Calculated properties

r2SCAN+rVV10 gives C8H17BrN2 (No. 4) a me* (DOS) of 4.2 m_e, a CB effective density of states at 300 K of 2.2e+20 cm^-3, a CB1–CB2 separation of 0.24 eV, a mh of 6.9 m_e, a hole density-of-states effective mass of 7.1 m_e and an effective density of states in the valence band at 300 K of 4.7e+20 cm^-3.

r²SCAN predicts that Hg3AsS4Cl (P63mc) has a me* (DOS) of 0.68 m_e, a CB effective density of states at 300 K of 1.4e+19 cm^-3, a CB1–CB2 separation of 0.37 eV, a mh of 2.0 m_e, a hole density-of-states effective mass of 4.8 m_e and an effective density of states in the valence band at 300 K of 2.7e+20 cm^-3.